DFT results

Calculations on Al5S6 (C2/m) with GGA-PBEsol yield a density of states within about 0.4 eV of the Fermi level of 0.244 states/eV per atom.
Calculations on Mg7InSn2 (I4/mmm) with HSE yield a density of states within about 0.4 eV of the Fermi level of 0.198 states/eV per atom.
Calculations on a neutral Se vacancy defect (site 3 of 6) in TaMo3Se6Te2 (Cm) (24 atoms/cell) with rev-vdW-DF2 (remark: doubtful: the average over energy may be far from the value at the Fermi level itself, and can even change the other way) yield a density of states within about 0.4 eV of the Fermi level of 0.254 states/eV per atom.
With GGA-PBEsol, we obtain for the Sc-Hf-Zn compound Sc2HfZn6 (P6/mmm) a density of states within about 0.4 eV of the Fermi level of 0.671 states/eV per atom.